Task: estimate the hybrid DFT (HSE06) result for Pb2(CO3)F2 in Pbcn.
Answer: theoretical minimum direct band gap 4.97 eV, theoretical Eg (with SOC) 4.52 eV and theoretical direct band gap with SOC 4.58 eV

Q: What does DFT (r2SCAN) give for HfGa2Sr3O8 in No. 164?
A: The Hf quadrupolar coupling constant CQ (absolute value) is 720 MHz and the position of the highest-frequency peak in the hafnium NQR spectrum is 154 MHz.